First-principles data

Q: What does a collision-limit estimate on ωB97M-V//PBE0-D3(BJ) give for the gas-phase reaction HfCl4 → HfCl3 + Cl (remark: not checked against measurements)?
A: The upper-bound log10 k(p→∞) at 200 °C, with k in s⁻¹ is -38.2, the upper-bound log10 k(p→∞) at 300 °C, with k in s⁻¹ is -28.6 and the upper-bound log10 k(p→∞) at 400 °C, with k in s⁻¹ is -21.8.

Q: What does r2SCAN-D4//ωB97X-D3(BJ) give for gaseous BiMe3 (name: trimethylbismuth)?
A: The adiabatic ionization energy is 7.89 eV.

Task: estimate the HSE06 on r2SCAN+rVV10 geometries result for HfO2 + 9.38 at.% Si (cation basis), orthorhombic Pbca, antipolar (stress-free, one quasi-random Hf29Si3O64 cell) (remark: not checked against measurements; the polar phase is strongly distorted).
Answer: energy relative to the polar o-phase (Pca2_1) 49.4 meV per formula unit

Q: What does r2SCAN ΔSCF give for an Ir interstitial (Ir(i)) in wurtzite GaN (charge +1, atom: N with 1 Ir at 1.81 Å and 2 Ga at 1.87 to 1.94 Å, 1.8 Å from the defect) (remark: such values missed their lab check; less sure, as charge may have moved towards the hole)?
A: The E_B(N 1s) − E_B(N 1s, perfect crystal) is 0.43 eV and the final-state contribution to the N 1s core-level shift relative to the perfect crystal is -0.58 eV.

Task: estimate the RPBE//r2SCAN+rVV10 result for the reaction Cl(g) + H* → HCl(g) (abstraction by a radical) at a surface Si atom at a step's edge on H-passivated Si(001)-(2×1) with nonrebonded SB step edges (4.73 nm² cell) (remark: not checked against measurements; other bonds change too).
Answer: energy of reaction between isolated reactants and isolated products -1.18 eV, reaction energy from separated reactants to adsorbed products, before desorption -1.14 eV and E_des (product) -0.03 eV

Task: estimate the PBEsol + harmonic transition-state theory on rescaled r2SCAN geometries and vibrations result for N migration by the interstitial mechanism in OsAl (space group Pm-3m) (under 1 bar each of NH3 and H2, as if the solution stayed dilute and no compound formed) (remark: not checked against measurements).
Answer: log₁₀ of the permeability Φ (atoms m⁻¹ s⁻¹) at 100 °C -23.5, log₁₀ of the permeability Φ (atoms m⁻¹ s⁻¹) at 400 °C -2.2 and log₁₀ of the permeability Φ (atoms m⁻¹ s⁻¹) at 800 °C 7.8

Q: What does r2SCAN-D4//ωB97X-D3(BJ) give for e + HfCl(OH)2 → Cl + Hf(OH)2+ + 2e (dissociative ionization, gas phase) (remark: not checked against measurements)?
A: The 0 K thermochemical limit for the reaction is 11.76 eV.

Q: What does ωB97M-V//PBE0-D3(BJ) give for the gas-phase reaction Ni(Me-amd)2 + H2O → Ni(OH)(Me-amd) + HMe-amd (Me-amd: N,N'-dimethylacetamidinato) (remark: not checked against measurements; unsure, as CCSD(T) disagrees)?
A: The ΔH_298K for the reaction is 62.2 kJ mol⁻¹, the ΔG_rxn at 298 K and 1 bar is 44 kJ mol⁻¹, the ΔG_rxn at 500 K and 1 bar is 27 kJ mol⁻¹ and the ΔG_rxn at 700 K and 1 bar is 10 kJ mol⁻¹.

Q: What does scalar-relativistic r2SCAN give for an isolated system of one neutral phosphorus atom and one neutral tungsten atom (lowest electronic state found, spin-unrestricted)?
A: The spin-squared expectation value ⟨S²⟩ at 0.25 Å is 0.75, the spin-squared expectation value ⟨S²⟩ at 0.3 Å is 0.75, the spin-squared expectation value ⟨S²⟩ at 0.35 Å is 0.76, the spin-squared expectation value ⟨S²⟩ at 0.4 Å is 0.76, the spin-squared expectation value ⟨S²⟩ at 0.45 Å is 0.75 and the spin-squared expectation value ⟨S²⟩ at 0.5 Å is 0.75.

Task: estimate the r2SCAN with HSE06 band edges result for a Pt-for-Al substitution (Pt(Al)) in ordered Ga0.125Al0.875N (space group #8) (an ordered alloy, on the 2a site with 4 N neighbours at a mean 1.90 Å, in the growth that favours it most, with chemical potentials relative to the elements of -1.36 eV for Pt and -2.23 eV for Al) (remark: not checked against measurements).
Answer: formation energy E_f of the defect with charge +2 for a Fermi level at the top of the valence band 4.55 eV, formation energy E_f of the defect with charge +1 for a Fermi level at the top of the valence band 5.26 eV, formation energy E_f of the defect with charge 0 for a Fermi level at the top of the valence band 6.91 eV, formation energy E_f of the defect with charge -1 for a Fermi level at the top of the valence band 9.83 eV, formation energy E_f of the defect with charge -2 for a Fermi level at the top of the valence band 13.50 eV and formation energy for E_F in the middle of the band gap 6.91 eV

Task: estimate the rev-vdW-DF2 on r2SCAN+rVV10 geometries result for a single H2 molecule on a free-standing h-BN monolayer with a pore formed by removing one six-membered ring and passivating each of the 6 edge atoms with one H (remark: r2SCAN+rVV10 missed its lab check on the few such cases measured).
Answer: physical adsorption energy (negative = energetically favorable) -0.054 eV

Task: estimate the PBEsol (partly with r2SCAN force constants) + T-matrix and Boltzmann transport result for a Li-for-Si substitution (Li(Si)) in 3C-SiC (neutral, 3 unpaired electrons, 1e20 defects/cm³) (remark: the same calculation in r2SCAN missed its lab check; leaves out scattering by the defect's spin or reorientation; the change in the bonds probably reaches beyond the atoms calculated; from a small supercell, whose images affect the defect strongly).
Answer: average defect scattering rate of 2 THz phonons from mass contrast alone 0.041 ns⁻¹, average defect scattering rate of 3 THz phonons from mass contrast alone 0.21 ns⁻¹, average defect scattering rate of 4 THz phonons from mass contrast alone 0.67 ns⁻¹, average defect scattering rate of 6 THz phonons from mass contrast alone 3.5 ns⁻¹, average defect scattering rate of 8 THz phonons from mass contrast alone 14 ns⁻¹ and average defect scattering rate of 12 THz phonons from mass contrast alone 84 ns⁻¹

Q: What does transition-state theory on r2SCAN+rVV10 give for the reaction O-[C2H5]* + MoCl5 → O-MoCl4* + [C2H5]Cl at a full inhibitor layer of iodoethane (bound by EtI + H* → C2H5* + HI; 4.5 per nm²) on amorphous Al2O3 with 7.2×10¹⁴ OH/cm² (1.11 nm² cell, gas at 10 Pa) (remark: not checked against measurements; from a constrained structure, not a true saddle; one patch of a glass that a learned potential made; the slab has a lower form; with estimated vibrations)?
A: The log₁₀ of the Arrhenius prefactor for the surface reaction starting from the adsorbed state, in s⁻¹, at 400 °C is 13.2 and the log10[k(400 °C)/s⁻¹] for the adsorbed precursor state reacting is -9.0.

Q: What does r2SCAN-D4/SMD//B3LYP-D4 give for HCl-mediated Mo–O bond scission in the MoO3 model cluster MoO2(OH)-OMoO2OH in water (3 further explicit waters, etchant at 1 mol/L, its parts already together, an alternative to the lowest path found, direct path with no adduct) (remark: this method missed its lab check; the metal has fewer neighbors than in many solids, so may react far more easily than its film; the metal may hold too few waters; ωB97M-V's barriers on metals are below measured ones; forms with a further bridge, which can be much lower, were left out)?
A: The overall free-energy barrier ΔG‡ (25 °C, largest climb from the reactants or any earlier minimum) is 82.5 kJ mol⁻¹.

Q: What does r2SCAN+rVV10 give for the reaction HfCl4 → HfCl3* + Cl* on CoSi2(111) terminating in a Si-Co-Si sandwich layer, without adsorbates (1.10 nm² cell) (remark: this method missed its lab check on barriers; a higher saddle may lie on the way; an unconfirmed saddle)?
A: The activation energy from the adsorbed state is 0.06 eV and the energy of the transition state with respect to the separated reactants is -1.09 eV.

Task: estimate the detailed balance with unit sticking on rev-vdW-DF2 result for CH3CCN(CH3)CH3 adsorbed on Al/Ni-terminated NiAl(110) (remark: this method missed its lab check on binding energies).
Answer: base-10 logarithm of the desorption rate constant in s⁻¹ at 200 °C -3.6, base-10 logarithm of the desorption rate constant in s⁻¹ at 300 °C 0.5 and base-10 logarithm of the desorption rate constant in s⁻¹ at 400 °C 3.3

Task: estimate the HSE06 result for an Au-for-Zn substitution (Au(Zn)) in wurtzite ZnO (space group #186) (charge 0, spin 1/2, about Cs symmetry, nucleus: O with 3 Zn at 1.92 Å, 2.53 Å from the atom with the most spin).
Answer: ¹⁷O principal hyperfine coupling constant (smallest in magnitude) -1.24 MHz, ¹⁷O HFC principal value A_ii (second largest in magnitude) -1.40 MHz, ¹⁷O HFC principal value A_ii (greatest in magnitude) -12.7 MHz and core-polarization contribution to the ¹⁷O isotropic hyperfine coupling constant 2.87 MHz

Q: What does r2SCAN+rVV10 give for zincblende AlN with 41.7% Gd cation substitution (stress-free, one quasi-random Al28Gd20N48 cell)?
A: The crystal volume per cation-sublattice site is 26.59 Å³.

Task: estimate the r²SCAN result for Cl on Al's site in PtAl2 (space group Fm-3m) (remark: not checked against measurements).
Answer: formation energy relative to the most stable Cl site in the extreme Pt-rich limit, where a native defect has zero formation energy 0.75 eV, formation energy relative to the most stable Cl site in the extreme Al-rich limit, where a native defect has zero formation energy 2.97 eV and ΔE_f relative to the most stable Cl site (midpoint chemical potentials) 1.86 eV

Task: estimate the B2GP-PLYP-D3(BJ)//ωB97X-D3(BJ) result for the gas-phase dissociation ZnEt(iBu) → Zn(iBu) + C2H5 (remark: not checked against measurements).
Answer: bond dissociation energy (BDE) at 0 K 2.77 eV

Task: estimate the r2SCAN+rVV10 result for Cu(110) slab, initially bare, with Br surface coverage of 8.4 atoms per square nanometre (0.72 nm² cell).
Answer: mean Bader charge before modification of surface Cu bonded to 1 Br of the added atoms 0.00 e, mean Bader charge of surface Cu bonded to 1 added Br, after modification 0.26 e, average initial length of the Cu–Cu back bonds left unbroken by the modification, for surface Cu atoms that bond to 1 added Br 2.474 Å and ⟨d(Cu–Cu)⟩ of the intact back bonds after modification for surface Cu bonded to 1 of the added Br atoms 2.530 Å

Task: estimate the HSE06 ΔSCF on r2SCAN+rVV10 geometries result for an N atom (in C12H34HfN4; bonded to 2 C and Hf; one of 2 alike) of reacted Hf(NEtMe)4 (turned into C12H34HfN4 (with H2 from the slab, on O)) on α-cristobalite SiO2(101) slab with single (Q3) silanols at a coverage of 4.9 nm⁻² (coverage 0.61 per nm²) (remark: its lab check passed, but had no case like this; other products may be lower).
Answer: binding energy E_b of the nitrogen 1s level with respect to the vacuum level of the surface without adsorbates (calibrated to one measured line) 403.86 eV

Task: estimate the scalar-relativistic ωB97M-V result for an isolated system of one neutral fluorine atom and one neutral cesium atom (lowest electronic state found, relative to the separate atoms) (remark: not checked against measurements).
Answer: V(r = 0.2 Å) 8862.7 eV, V(r = 0.25 Å) 5457.8 eV, V(r = 0.3 Å) 3614.8 eV, V(r = 0.35 Å) 2522.2 eV, V(r = 0.4 Å) 1801.1 eV and V(r = 0.45 Å) 1302.5 eV

Task: estimate the RPBE on rescaled r2SCAN geometries result for an extra O atom in amorphous W2N (in one cell, at the highest saddle of the easiest endless path, with nearby atoms W 1.94, W 1.97, W 1.99 Å away, without zero-point energy) (remark: not checked against measurements; a cell of the glass isn't fully settled; for H in metallic glasses such barriers are mostly above the measured ones; a learned potential made the glass).
Answer: permeation activation energy (per atom, referenced to gas-phase triplet O2) -0.01 eV and diffusion activation energy 2.06 eV